unsaturated bond on a Ga atom bonded to three N atoms, close to the interface of Si3N4 on the polar faces of Al0.25Ga0.75N, 0.6 Å into the Al0.25Ga0.75N from interface 1, the metal face, (0001), of Al0.25Ga0.75N against Si3N4 by HISS (remark: one site in one model; a metastable level in HSE06; the same calculation in HSE06 failed its lab check on Si and SiC) => Fermi level position above the Al0.25Ga0.75N VBM where the stable charge state changes between +1 and 0 3.38 eV
Al3≡N• dangling bond near the Al2O3/Al0.25Ga0.75N(0001) interface, 1.3 Å into the Al0.25Ga0.75N from interface 2, the N face, (000-1), of Al0.25Ga0.75N against Al2O3 by r2SCAN (remark: one site in one model; the same calculation in HSE06 failed its lab check on Si and SiC) => Fermi level position above the Al0.25Ga0.75N VBM where the stable charge state changes between +1 and 0 0.16 eV, Fermi level position above the Al0.25Ga0.75N VBM where the stable charge state changes between 0 and -1 0.99 eV